First-principles data

Hf0.5Zr0.5O2:Ga (Pca2₁, 6.25% cation-site substitution, 1.56% of O sites vacant for charge balance), film orientation (111), biaxial strain 0%, one Hf15Zr15Ga2O63 SQS, switching path: uniform, polar ↔ spacer layer swap by HSE06 on r2SCAN+rVV10 geometries (remark: not checked against measurements) => energy barrier for polarization reversal 39.5 meV per formula unit
4H-SiC, Mg at the Si position next to a C vacancy, hk configuration, Si(h) and C(k) sites, total magnetic moment 1 μ_B for q = +1 and 0 μ_B for q = 0 by HISS (remark: from an extrapolated curve; such barriers missed their lab check, and real ones can be far lower) => classical barrier for hole capture at charge state 0 (configuration-coordinate diagram) 0.01 eV
In-Zn-O in the amorphous phase (In:Zn at. ratio 5:1), O atom (bonded to 3 In; 2.88 Å from the defect) at an O vacancy (charge +2; the missing O was bonded to 2 In and 1 Zn; nearest metals In at 1.9 Å, Zn at 2.0 Å, In at 2.2 Å, In at 3.0 Å and In at 3.2 Å) by HSE06 on r2SCAN geometries (remark: such values missed their lab check; a learned potential made the glass; the structure isn't a minimum in HSE06) => nuclear quadrupole coupling constant C_Q of ¹⁷O 5.02 MHz
amorphous InGaZnO_x (In/Ga/Zn molar ratio 1/3/2), O atom (bonded to 2 Ga and 2 Zn; 3.24 Å from the defect) at interstitial H (charge -1; as H on metal; nearest metals Zn at 1.9 Å, In at 1.9 Å, Ga at 2.6 Å, In at 2.8 Å and Zn at 2.8 Å) by HSE06 on r2SCAN geometries (remark: such values missed their lab check; a learned potential made the glass; usually not the lowest form at this charge; includes a lasting rearrangement of the glass) => nuclear quadrupole coupling constant C_Q of ¹⁷O 2.95 MHz
loss of one H atom from adsorbed CHCHCHC to the Ru(0001) surface, leaving CCHCHC* and H* by RPBE//rev-vdW-DF2 => activation energy from the adsorbed reactant 0.33 eV
a 6-atom Rh cluster on Mo(110), lowest flat-lying form by r2SCAN+rVV10 => smallest Rh-Rh separation within the cluster 2.76 Å, d_min to surface Mo 2.42 Å, Q_Bader of the cluster -3.61 e, cluster net spin magnetic moment from Hirshfeld analysis 0.0 Bohr magnetons, adhesion energy relative to the free cluster frozen in its supported geometry (positive = bound) 29.68 eV
otherwise clean 2×1-reconstructed Ge(001) under an in-plane strain of +1.5%, reaction H* + H* → H2(g) (recombinative desorption) at the two atoms of one dimer (Ge-H and Ge-H), 2.64 nm² surface cell by HSE06-D3(BJ)//r2SCAN+rVV10 (remark: not checked against measurements) => reaction energy including product desorption 1.21 eV, ΔE_rxn (adsorbed products, before desorption) 1.12 eV, E_des of the gaseous product 0.09 eV
bare Cu(111) surface, O atom (bonded to C, and to Cu of the surface) of intact adsorbed tBuCOOH, coverage = 1.14/nm2 by PBEsol ΔSCF on r2SCAN+rVV10 geometries (remark: not checked against measurements) => core-level O 1s binding-energy shift (relative to O bonded to C in gaseous tBuCOOH, after adding the adsorbate-free surface's work function) -0.91 eV
amorphous InGaZnO4 of low density (5.24 g/cm³), O atom (bonded to 1 In, 1 Ga and 1 Zn at 1.81 to 2.09 Å), defect-free, quenched sample 5 by LAK on r2SCAN geometries (remark: such values missed their lab check; a learned potential made the glass) => nuclear quadrupole coupling constant C_Q of ¹⁷O 3.91 MHz
MoOCl4 (P-1) by rev-vdW-DF2 (remark: has imaginary modes) => nearest-neighbour Cl-Cl distance 3.196 Å, minimum Cl-Mo distance 2.283 Å, minimum Cl-O distance 3.072 Å, minimum Mo-O distance 1.667 Å, nearest-neighbour O-O distance 3.277 Å
Co(CO) on Co/Si-terminated CoSi(100) in the presence of preadsorbed SiCl (8.5 × 10¹⁴ cm⁻²), surface cell area 1.17 nm² by rev-vdW-DF2 (remark: this method missed its lab check on clean surfaces; the layer rearranges into a higher form than its reference, and a lower one may exist; the search may have missed a lower arrangement of the layer) => formation energy referenced to solid Co and gas-phase CH4, H2O and H2 0.89 eV, ΔE_ads relative to the clean surface (positive = weaker adsorption) -0.81 eV
hP12-WB2 by RPBE//rev-vdW-DF2 (remark: not checked against measurements) => formation energy -0.33 eV per atom
amorphous SiO2 surface with an OH density of 4.1 nm⁻², bis(tert-butylimido)bis(dimethylamido)molybdenum adsorbed on a full inhibitor layer of bis(dimethylamino)dimethylsilane (bound by SiMe2(NMe2)2 + H* → SiC4H12N* + C2H7N; 2.1 per nm²), less one molecule per cell,, 1.45 nm² supercell by transition-state theory on ωB97M-V//r2SCAN+rVV10 (remark: not checked against measurements; one patch of a glass that a learned potential made; the reference layer relaxed to a lower form; the slab has a lower form; with estimated vibrations) => Arrhenius desorption activation energy of the intact molecule at 250 °C 0.88 eV, lg(k_des/s⁻¹), molecular desorption, T = 150 °C 9.2, lg(k_des/s⁻¹), molecular desorption, T = 250 °C 11.2, lg(k_des/s⁻¹), molecular desorption, T = 350 °C 12.5
an isolated pair of neutral Ru and Pt atoms, lowest electronic state found by scalar-relativistic r2SCAN => energy spacing of the two most stable electronic configurations identified at an interatomic distance of 0.4 Å 0.46 eV, energy spacing of the two most stable electronic configurations identified at an interatomic distance of 0.45 Å 0.37 eV, energy spacing of the two most stable electronic configurations identified at an interatomic distance of 0.5 Å 0.19 eV, energy spacing of the two most stable electronic configurations identified at an interatomic distance of 0.6 Å 0.18 eV, energy spacing of the two most stable electronic configurations identified at an interatomic distance of 0.7 Å 0.38 eV, energy spacing of the two most stable electronic configurations identified at an interatomic distance of 0.8 Å 0.19 eV
tungstenite (WS2) (P6_3/mmc), interstitial Cr atom by r2SCAN+rVV10 with HSE06 band edges (remark: a lower state may be missing; a further charge may be stable; a charge may not be stable) => maximum stable charge state, q_max 2 e
elementary step *SiH2 → *SiH + *H on tetragonal-phase MoSi2(110) with mixed Mo/Si termination by r2SCAN+rVV10//rev-vdW-DF2 (remark: the same calculation in rev-vdW-DF2 missed its lab check; only an estimate, as no saddle converged; the top lies below the separated reactants or products) => activation energy from the adsorbed reactant 0.11 eV